First-principles data

[OFR2] PdZn₂Al [P6₃/mmc, No. 194]: cell volume per atom = 15.1 A^3/atom
[HISS] Co₃As [Pm-3n, No. 223]: electronic DOS in a window of about ±0.2 eV centered on the Fermi energy = 0.178 states/eV per atom, spin polarization near the Fermi level = -76.05 %, maximum spin magnetic moment on a single atom = 2.086 μB
[PET-OMat-S (machine-learned potential)] InGa₂NSb₂ [Cm, No. 8]: cell volume per atom = 24.1 A^3/atom
[PET-OMat-S (machine-learned potential)] Hf8NiAu3 [P4/mmm] (remark: without LO-TO splitting): highest-frequency Γ mode without LO–TO splitting = 157 cm⁻¹
[SevenNet-l3i5 (machine-learned potential)] Na₂BaSrB₂O₆ [Cm, No. 8]: cell volume per atom = 13.4 A^3/atom
[PBEsol] BaCuSeF [P4/nmm, No. 129] (remark: without LO-TO splitting): highest-frequency Γ mode without LO–TO splitting = 272 cm⁻¹
[PBEsol] Sn₄SSe₂Te [I-4m2, No. 119]: calculated band-gap energy = 0.00 eV
[SevenNet-l3i5 (machine-learned potential)] AlTaNi₂ [P4/mmm, No. 123]: lowest ω_opt(Γ) (< 0 if imaginary) = 110.3 cm⁻¹